Calculated properties

formula; symmetry; system; functional; remark; result
copper cobalt aluminum oxide CuCo2AlO4; #12; +2% biaxial strain in the (001) plane, other dimensions held; PBE; -; "density of states within about 0.2 eV of the Fermi level 0.357 states/eV per atom; energy relative to the unstrained cell 10.96 meV/atom; mean in-plane stress, positive in tension 8.436 GPa"
magnesium lanthanum germanide MgLa2Ge2; #127; on the lattice of MgY2Ge2; PBEsol; -; density of states within about 0.2 eV of the Fermi level 0.414 states/eV per atom
Sn2PtSSe5; -; two-dimensional (2D) nanosheet, +4.5% biaxial strain in its plane; LDA; doubtful; electron affinity 5.16 eV
PdNi7; P2/m; -1.5% biaxial strain in the (001) plane; PBEsol; -; "density of states within about 0.2 eV of the Fermi level 1.624 states/eV per atom; spin polarisation near the Fermi level -77.78 %; largest spin moment on one atom 0.667 μB; energy relative to the unstrained cell 7.498 meV/atom; mean in-plane stress, positive in tension -7.365 GPa"
yttrium scandium nitride Y2Sc3N5; #12; -; r2SCAN; -; "lattice constant a 10.95 Å; lattice constant b 3.309 Å; lattice constant c 8.117 Å; density 4.969 g/cm³; mean distance to the nearest neighbour 2.262 Å; β of the conventional cell 119.6 °"
CaF2-type NiSi2; -; -; PBEsol; without LO-TO splitting; highest zone-center phonon 330 cm-1
W2V2S5Se3; #156; -; PBE+D3(BJ); -; "density of states within about 0.4 eV of the Fermi level 0.277 states/eV per atom; spin polarisation near the Fermi level -12.12 %; largest spin moment on one atom 0.765 μB"
CdI2-type MgCl2; -; -; PBE+D3(BJ); -; static dielectric constant 5.4